Simulation summary

HSE06 predicts that a (11-20) slab of GaCuMn (#187) (8.1 Å film) has a net spin moment of 1.33 μB per atom.
PBEsol+SOC predicts that IrRuMnGe (#216) has a net spin moment of 1.00 μB per atom.
vdW-DF2 gives a (100) slab of PtFe$_{8}$ (#139) (8.6 Å film) a net spin moment of 2.22 μB per atom.
r²SCAN predicts that the (11-20) surface of ZrNb2CrC4 (R3m) (4.7 Å film) has a net spin moment of 0.16 μB per atom.
HSEsol gives Ti$_{2}$V$_{2}$O$_{7}$ (#2) a net spin moment of 0.36 μB per atom.
HSE06 gives a (010) slab of Fe$_{2}$C (#57) (7.3 Å film) a net spin moment of 1.58 μB per atom.
WC gives Ti5Mn4Fe (P4/mmm) a net spin moment of 0.30 μB per atom.
PBEsol gives a (110) slab of AgNiCo$_{2}$ (#99) (3.7 Å film) a net spin moment of 1.07 μB per atom.
r²SCAN gives a (0001) slab of Ni$_{7}$Fe$_{2}$ (#162) (18.1 Å film) a net spin moment of 1.22 μB per atom.
M06-2X gives CrPS$_{4}$ (#12) a net spin moment of 0.50 μB per atom.
HSE06 gives a (110) slab of Al$_{2}$AgMn (#123) (9.8 Å film) a net spin moment of 0.88 μB per atom.
r²SCAN gives a (001) slab of Co$_{2}$Cr (#63) (7.8 Å film) (remark: doubtful) a net spin moment of 1.18 μB per atom.
PBEsol gives SrMn2Si2 (Fmmm) a net spin moment of 0.75 μB per atom.
TASK gives a (001) slab of VK$_{2}$Br$_{6}$ (#12) (11.8 Å film) a net spin moment of 0.11 μB per atom.
HSE06 gives a (100) slab of NiPd$_{2}$F$_{8}$ (#12) (8.9 Å film) (remark: not the ground state; doubtful) a net spin moment of 0.18 μB per atom.
r²SCAN+rVV10 gives the (100) surface of Fe3Pt4Ni2 (C2/m) (7.8 Å film) a net spin moment of 1.45 μB per atom.
HSE06 gives a (10-10) slab of MnK$_{2}$GeF$_{6}$ (#148) (3.5 Å film) a net spin moment of 0.50 μB per atom.
PBEsol gives a (11-20) slab of Ni$_{3}$Co$_{3}$Fe (#160) (3.7 Å film) a net spin moment of 1.49 μB per atom.
vdW-DF2 gives Fe$_{6}$ScGe$_{4}$ (#166) (remark: not the ground state) a net spin moment of 0.99 μB per atom.
PBEsol gives the (0001) surface of MnPt3Sb8 (R-3) (11.1 Å film) (remark: not the ground state) a net spin moment of 0.22 μB per atom.
HSE06 gives the (100) surface of KMnTe2 (I-4m2) (10.7 Å film) a net spin moment of 1.00 μB per atom.
LDA predicts that RuVMoZr$_{3}$Si$_{3}$ (#6) has a net spin moment of 0.00 μB per atom.
HSE06 gives VLaO$_{3}$ (#62) (remark: not the ground state) a net spin moment of 0.40 μB per atom.
r²SCAN predicts that a (100) slab of CuCeOTe (#129) (4.0 Å film) has a net spin moment of 0.25 μB per atom.